First-principles data

When GdBiF6 in Pmc21 is calculated with r2SCAN, the calculated band-gap energy is 5.4 eV.

When MnFeCo2 in Fm-3m (double counting: fixed, kelvin: 600) is calculated with PBEsol+DMFT at 600 K with a fixed double counting, paramagnetic, the DMFT bandgap Eg in the PM phase is 0.0 eV, the largest long-time local moment (z component, paramagnetic DMFT) is 3.3 Bohr magnetons and the highest DMFT-calculated instantaneous local moment along the quantization axis is 3.51 Bohr magnetons.

We ran r²SCAN+rVV10 on Sr3PCl3 in Pm-3m and found that its density ρ is 3.09 g/cm³, its E_hull (compound itself excluded from the hull) is 1 meV per atom and its E_coh is 4.29 eV per atom.

We ran r2SCAN on Sr3Ir2O9 in C2 and found that its magnetic moment per atom is 0.0 Bohr magnetons per atom.

We ran r2SCAN on K3NiOTe in P21 and found that its formation energy per atom is -1.1 eV per atom.

We ran r2SCAN on Mg2NbNiB4 in R-3m and found that its magnetic moment per atom is 0.0 Bohr magnetons per atom.

We ran r²SCAN+rVV10 on VP4 in C2/c and found that its formation energy per atom is -0.5 eV per atom.

We ran HSE06 on monoclinic NaN3 and found that its calculated band-gap energy is 5.3 eV.